* Sn3Ge3Se3STe2 in Cm: AM05 (remark: doubtful: it includes the strain energy of another functional's geometry) energy relative to the composition-weighted average of Sn₃Ge₃Se₄Te₂ and Sn₃Ge₃S₄Te₂ in their Cm forms -1.789 meV atom⁻¹
* Sn3Ge3SeS3Te2 in Cm: SG4 (remark: doubtful: it includes the strain energy of another functional's geometry) energy relative to the composition-weighted average of Sn₃Ge₃Se₄Te₂ and Sn₃Ge₃S₄Te₂ in their Cm forms 5.955 meV atom⁻¹
* Sn3Ge3Se2S2Te2 in Cm: r2SCAN (remark: doubtful: it includes the strain energy of another functional's geometry) energy relative to the composition-weighted average of Sn₃Ge₃Se₄Te₂ and Sn₃Ge₃S₄Te₂ in their Cm forms 3.712 meV atom⁻¹